Formula  Space group  System  Functional  Metastable (0/1-) level relative to the valence band maximum [eV]  Metastable (0/1-) level's depth below the conduction band minimum [eV]  Metastable (1-/2-) level relative to the valence band maximum [eV]  Metastable (1-/2-) level's depth below the conduction band minimum [eV]
monoclinic HfO2  P21/c  Mg_Hf-Zr_Hf associate  HSE06  1.61  4.08  1.00  4.69